{"compound": "orthorhombic CaTi2SnO6", "space_group": "Amm2", "system": "300 K", "method": "r2SCAN", "cutoff frequency for 50% of the phonon heat transport [cm⁻¹]": 69, "cutoff frequency for 90% of the phonon heat transport [cm⁻¹]": 355}